formula, space group, system, functional, remark, result
In3Ga4P6As, R3m, -, DFT (LDA), doubtful: it includes the strain energy of another functional's geometry, ΔE_f -0.29 eV per atom
CaCu3Si, "I4mm, tetragonal", at the lattice parameters of CaPt3Si, HISS, -, average DOS within approximately ±0.2 eV of the Fermi level 0.346 states/eV per atom
D019 Ni3Sn, -, -, hybrid DFT (HSE06), -, lowest ω_opt(Γ) (< 0 if imaginary) 101.2 1/cm
B2 InLa, -, -, HISS, -, average DOS within approximately ±0.2 eV of the Fermi level 0.319 states/eV per atom; mean carrier speed at the Fermi energy 5.352 10⁵ m/s
AgCuZnSiSe4, "I-4, tetragonal", -, DFT-PBEsol, doubtful: the gap is so narrow that the bands may be inverted, direction-averaged hole mass m_h (harmonic mean) 0.137 m₀
InAlWO6, "P-31c, trigonal", -, r2SCAN+D3(BJ), -, calculated minimum direct band gap 3.325 eV
RbYIn2F6, "R3, rhombohedral", -, DD-RSH-CAM, -, calculated minimum direct band gap 5.865 eV
LiPd2In, Fm-3m, -, PET-OMAD-S (machine-learned potential), -, lowest ω_opt(Γ) (< 0 if imaginary) 125.2 1/cm